Calculated properties

| formula | case | functional | remark | Mo–S distance between the reacting atoms in the transition state [Å] | Cl–Al distance between the reacting atoms in the transition state [Å] | Mo–Cl distance between the reacting atoms in the transition state [Å] | S–Al distance between the reacting atoms in the transition state [Å] |
|---|---|---|---|---|---|---|---|
| non-crystalline Al₂O₃ with 7.2 surface OH groups per square nanometer | reaction [C3H4F3S]* + MoO2Cl2 → Cl* + [C3H4F3S]MoO2Cl at a full inhibitor layer of CF3C2H4SH (bound by CF3C2H4SH + OH* → C3H4SF3* + H2O; 2.7 per nm²), less one molecule per cell,, 1.11 nm² surface unit cell | r2SCAN+rVV10 | an unconfirmed saddle; one patch of a glass that a learned potential made; other bonds change too; the slab has a lower form | 2.35 | 2.97 | 2.71 | 3.74 |